Simulation summary

bulk crystalline ZnF2 (space group P42/mnm), etch reaction ZnF2(s) + 2 H2O(g) → Zn(OH)2(g) + 2 HF(g) by ωB97M-V//r2SCAN+rVV10 (remark: only r2SCAN+rVV10 has a lab check's verdict) -> overall reaction energy per atom removed 3.36 eV
non-crystalline Ga-Zn oxide of metal composition Ga:Zn = 1:5, O atom (bonded to 1 Ga and 2 Zn; to 1 Ga and 3 Zn without the defect; 3.53 Å from the defect) at an O vacancy (charge 0; the missing O was bonded to 4 Zn; nearest metals Zn at 1.5 Å, Zn at 1.7 Å, Zn at 2.4 Å, Zn at 2.9 Å and Zn at 3.0 Å) by LAK on r2SCAN geometries (remark: such values missed their lab check; a learned potential made the glass; includes a lasting rearrangement of the glass) -> C_Q (e²qQ/h) of ¹⁷O 4.50 MHz
CHCHCC/Ir(100) by rev-vdW-DF2 (remark: this method missed its lab check) -> formation energy relative to CH4(g) and H2(g) 3.60 eV
gas-phase dissociative ionization e⁻ + B(iPr)3 → B(iPr)2⁺ + iPr + 2 e⁻ by r2SCAN-D4//ωB97X-D3(BJ) (remark: not checked against measurements) -> thermochemical threshold at 0 K 9.45 eV
NiCp2 adsorbed on Al-terminated Ni2Al3(10-11) by r2SCAN+rVV10//rev-vdW-DF2 (remark: the same calculation in rev-vdW-DF2 missed its lab check) -> chemisorption or physisorption energy (negative if bound) -1.60 eV, ΔE_f (vs. Ni(s), CH4(g), H2(g)) 12.46 eV
reaction Al(CH3)2Cl* → Al(CH3)2* + Cl* on Al-terminated θ-CuAl2(001) precovered with 2.2 hfac per nm², 1.83 nm² cell, hfac: hexafluoroacetylacetonate by rev-vdW-DF2 (remark: this method missed its lab check on clean surfaces' barriers; the layer has a lower arrangement that the search missed; the surface itself rearranges; counts from the reactant's rearranged layer; the top may be too high, as its layer is in a higher form than the reactant's; the search may have missed a lower arrangement of the layer; it binds differently on the clean surface; the clean surface's cell may differ in width) -> transition-state destabilisation relative to the clean surface, both energies referenced to the gas (positive = less stable) 0.56 eV
monoclinic HfO2 (space group P21/c), Sr on Hf's site next to a vacancy of O, charge -1, spin 1/2, on the O site with 3 Hf at a mean 2.08 Å, about C1 symmetry, nucleus: Sr with 6 O at 2.27 to 2.54 Å, part of the defect, 3.74 Å from the atom with the most spin by hybrid DFT (HSE06) -> atomic f spin population ρ_f (PAW sphere) 0.002 electrons
Pca2₁ HfO2 with Mg on 6.25% and W on 6.25% of the cation sites, zero external stress, random alloy modelled by one Hf28Mg2W2O64 SQS by hybrid DFT (HSE06) (remark: not checked against measurements) -> polycrystalline bulk modulus in the Hill approximation 188 GPa, G_VRH 106 GPa
freestanding (-111)-oriented monoclinic ZrO2 (P21/c) thin film with a thickness of 6 cation layers, Zr-site Sc doping in the second metal layer, 2 Sc and 1 vacant O site per 44 Å² of film, uncapped by one-shot HSE06 on r2SCAN+rVV10 orbitals and geometries (remark: not checked against measurements; includes a move of the O vacancy to the surface) -> E_sol(Sc), bixbyite Sc2O3 consumed, monoclinic ZrO2 released 0.432 eV per Sc
a single Co adatom on Pt(111) under 1.5% of biaxial compression by r2SCAN+rVV10 (remark: this method missed its lab check on metal adatoms; the program warned about an electronic state) -> adsorption energy relative to the free atom (negative = bound) -4.093 eV
wurtzite gallium(III) nitride, lithium–magnesium complex (Li(Ga)–Mg(Ga)), charge -1, spin 1, about Cs symmetry, nucleus: N with 3 Ga at 1.96 Å and 1 Li at 2.27 Å, 3.55 Å from the atom with the most spin by hybrid DFT (HSE06) -> ¹⁴N isotropic hyperfine coupling constant 13.2 MHz, dipolar hyperfine coupling T of ¹⁴N (A∥ = A_iso + 2T) 17.9 MHz, ¹⁴N quadrupole coupling constant e²qQ/h 4.37 MHz, η 0.04, net unpaired spin inside the atomic Voronoi polyhedron 0.772 electrons, PAW-sphere s spin population of the atom 0.019 electrons
4H-silicon carbide, tantalum at the carbon position (Ta(C)), 4H polytype, Ta displaced from the quasi-cubic C site into a vacancy-interstitial-like configuration, q = +3, defect density 1e20 cm^-3, without phonon-carrier scattering by PBEsol (partly with r2SCAN force constants) + T-matrix and Boltzmann transport (remark: the same calculation in r2SCAN missed its lab check on dopants that give free carriers; from a small supercell, whose images affect the defect strongly) -> avg. phonon-defect scattering rate (ΔM only, f = 2 THz) 5.0 ns⁻¹, avg. phonon-defect scattering rate (ΔM only, f = 3 THz) 69 ns⁻¹, avg. phonon-defect scattering rate (ΔM only, f = 4 THz) 760 ns⁻¹, avg. phonon-defect scattering rate (ΔM only, f = 6 THz) 120 ns⁻¹, avg. phonon-defect scattering rate (ΔM only, f = 8 THz) 60 ns⁻¹, avg. phonon-defect scattering rate (ΔM only, f = 12 THz) 86 ns⁻¹
SiH2CH3–H bond-breaking step SiH3CH3* → SiH2CH3* + H* on Si-terminated CoSi2(111) with 1.3 iPr-amd nm⁻² preadsorbed, 1.49 nm² cell, iPr-amd: N,N'-diisopropylacetamidinate by rev-vdW-DF2 (remark: not checked against measurements) -> ΔE_rxn (species adsorbed separately) -0.74 eV
amorphous InGaZnO4, O atom (neighbours Ga at 1.87 Å (which has 4 O), In at 2.09 Å (6 O), In at 2.22 Å (6 O)), defect-free, quenched sample 8, 1 eV broadening, energy scale calibrated to ZnO's measured peak by r2SCAN with half a core hole (remark: such values missed their lab check; a learned potential made the glass) -> rising-edge energy at 0.25 Mb in the O K-edge absorption spectrum 531.34 eV, O K-edge XAS centroid (528–548 eV) 538.79 eV, X-ray absorption peak energy E_p (O K edge, 1st of 2 peaks) 533.3 eV, O K-edge XAS peak position (peak 2 of 2) 537.5 eV
initially clean buckled-dimer Si(100)-p(2×2) with 10.2 Cl atoms added per nm², one impact of a neutral 50 eV Ar atom, impinging along the normal, 0.1 Å off the middle of the widest gap between top atoms, lateral distances 0.29 Å to Cl sitting 1.1 Å below the top and 0.60 Å to Si sitting 3.0 Å below the top, 0 K slab by r2SCAN molecular dynamics (remark: one trajectory, not a mean) -> closest approach d_min of the incident particle to any Cl atom 1.36 Å, closest approach d_min of the incident particle to any Si atom 2.93 Å, largest recoil energy imparted to any one silicon atom of the target 16.47 eV, largest recoil energy imparted to any one chlorine atom of the target 33.74 eV
B diffusion along the coincidence interface of Mo(001) with TiN(001), lattices matched 8:9 by surface cells, in-plane rotation 45°, TiN lattice strained to fit by -0.7% and -0.7% by RPBE (remark: the same calculation in r2SCAN missed its lab check; an idealized interface) -> ΔE for moving the solute from its most stable bulk Mo site to the segregation site (negative = downhill) -2.63 eV
PZT 50/50 (space group R3m, rhombohedral), chromium interstitial (Cr(i)), chemical potentials referenced to the elemental phases by hybrid DFT (HSE06) (remark: a lower state may be missing; a hybrid suits this metal reservoir poorly; not checked against measurements) -> defect formation enthalpy with the Fermi energy at midgap -0.61 eV, ground-state defect charge for E_F − E_V = E_g/2 3 e, E_form at the VBM (q = +4) -7.15 eV, E_form at the VBM (q = +3) -6.49 eV, E_form at the VBM (q = +2) -4.53 eV, E_form at the VBM (q = +1) -1.54 eV
molybdenum (space group Im-3m, cubic), random distribution of Zr on the Mo sublattice, 12.0 defects per 100 lattice sites by DFT-PBEsol -> minimum Zr–Zr nearest-neighbor distance 2.78 Å, minimum Zr–Mo nearest-neighbor distance 2.69 Å, minimum Mo–Mo nearest-neighbor distance 2.59 Å
a-InGaZnO (In:Ga:Zn = 10:1:1), In atom (bonded to 6 O at 2.11 to 2.26 Å), pristine structure from quench run 7 by DFT (r2SCAN) (remark: such values missed their lab check, which had only other elements; a learned potential made the glass) -> C_Q (e²qQ/h) of ¹¹⁵In -97 MHz, quadrupole asymmetry parameter η 0.48
V_O near the SiO2/Si(001) interface, model 3, 5.7 Å into the amorphous SiO2 from interface 1, total charge 0, reaction: Si-Si + NH3 → Si-NH2 + H-Si by hybrid DFT (HSE06) (remark: one path at one site in one model; an end point may not be fully relaxed; may include a change elsewhere in the stack; not checked against measurements) -> relative energy of the initial state (zero: separated neutral site and NH3 gas molecule) -0.17 eV, transition-state energy relative to the isolated neutral site and gas-phase NH3 0.80 eV, E_FS relative to neutral site + NH3(g) -1.40 eV
hydroxylated wurtzite ZnO(0001), with 5.6 bridging OH per nm², reaction OH* + EtOH → OEt* + H2O (surface group's replacement), 1.08 nm² cell by RPBE//r2SCAN+rVV10 (remark: not checked against measurements; a more strongly bound state lies off this path; the polar slab has an unscreened field) -> E_ads before reaction (negative = bound) -0.20 eV
W (space group Im-3m), dissolved Sb by DFT (r2SCAN) (remark: this method missed its lab check on differences between solutes) -> equilibrium E_a for diffusion via vacancies, from the ground-state site 5.09 eV
rock salt-type GaN:Mg,Sn (16.7% Mg, 16.7% Sn, relative to all cations), zero external stress, random alloy modelled by one Ga32Mg8Sn8N48 SQS by DFT-PBEsol (remark: the same calculation in r2SCAN+rVV10 missed its lab check) -> energy referenced to the wurtzite polymorph 532.2 meV per formula unit
gas-phase reaction MoO2Br2 + Si(NH2)4 → MoO2(NH2)Br + SiBr(NH2)3, second reactant: a molecular model of an amino group; surface modeled: silicon nitride by ωB97M-V//ωB97X-D3(BJ) (ωB97X-V for some structures) (remark: not checked against measurements; the saddle lies below the separated products; another of the model's groups binds in the highest saddle, which may lie too low; a lower saddle may exist) -> activation enthalpy at 298 K relative to the separated reactants on the singlet surface -9.8 kJ/mol
vacant O site in amorphous In2O3, realization no. 5 of the 180-atom cell by HISS (remark: a learned potential made the glass; not checked against measurements) -> activation energy for long-range migration out of the deepest trap site, charge +2 1.18 eV
freestanding (112)-oriented tetragonal Hf0.5Zr0.5O2 (P42/nmc) thin film with a thickness of 8 cation layers, indexed using lattice parameters 3.6, 3.6 and 5.2 Å, alternating planes of hafnium and zirconium, uptake of 2 H2O per 37 Å² cell on each face by one-shot HSE06 on r2SCAN+rVV10 orbitals and geometries (remark: this method missed its lab check; it may have no barrier to the lower form; sensitive to the arrangement of H; only metastable; the k-mesh can miss a band edge) -> IP (bulk VBM, higher-vacuum-level side) 7.66 eV, ionisation energy from the bulk band edge (face with the lower vacuum level) 7.20 eV
(OH + H)/AlN(10-10) at full coverage (one OH atop each surface Al, one H atop each surface N), band of the O-H stretch of hydrogen-bonded OH bonded to Al and Hf (one mode per cell) at the reacting site after the step O-H* + HfCl4 → O-HfCl3* + HCl, 0.9 nm² surface cell by DFT-PBEsol (remark: not checked against measurements; the product may have lower forms) -> I_IR per cell (E ⊥ surface) 2.2 km/mol
single Ag adatom on one-layer WS2 by HSE06//r2SCAN+rVV10 (remark: the same calculation in r2SCAN+rVV10 missed its lab check on barriers) -> minimum activation energy for surface diffusion by hopping 0.040 eV
hexagonal boron nitride, carbon–carbon complex (C(N)–C(N)), at the measured lattice, charge -1, spin 1/2, about C2v symmetry, nucleus: N with 3 B at 1.43 to 1.46 Å, 2.54 Å from the atom with the most spin, mean of 2 alike by r2SCAN on HSE06 geometries (remark: in a test radical the isotropic part was over 25% off the all-electron value) -> ¹⁴N isotropic hyperfine coupling constant 0.99 MHz, dipolar hyperfine coupling T of ¹⁴N (A∥ = A_iso + 2T) 0.93 MHz
Ge(100)-(2×1) with 0.5 ML SH and 0.5 ML H (one of each on every dimer, SH all on one side of the row), band of the torsion of SH bonded to Ge (one mode per cell) at the reacting site after the step S-H* + SiMe3(NMe2) → S-SiMe3* + HNMe2, 1.3 nm² surface cell by DFT-PBEsol (remark: the product may have lower forms) -> wave number (harmonic) 399 cm^-1
amorphous In-Zn oxide (In:Zn = 1:2), O atom (bonded to 2 In and 2 Zn; 3.84 Å from the defect) at interstitial H (charge -1; as a hydroxyl; nearest metals Zn at 2.3 Å, Zn at 2.5 Å, In at 2.6 Å, In at 2.6 Å and In at 2.8 Å) by DFT (r2SCAN) (remark: such values missed their lab check; a learned potential made the glass; it may ionize in a larger cell; metals trap two of the electrons, and in HSE06 such forms are almost never as stable as charge +1; includes a lasting rearrangement of the glass) -> C_Q (e²qQ/h) of ¹⁷O 2.96 MHz, quadrupole asymmetry parameter η 0.73
scandium trialuminide (space group Pm-3m, cubic), L12 structure, tension along [100] at a constant pressure of 4 GPa, other stresses relaxed, stress and strain taken relative to the hydrostatic state by DFT (r2SCAN) (remark: past the first instability in r2SCAN) -> strain perpendicular to both the pulling direction and [010] at 30% axial extension -3.8 %, strain perpendicular to both the pulling direction and [010] at 32.5% axial extension -4.0 %, strain perpendicular to both the pulling direction and [010] at 35% axial extension -4.4 %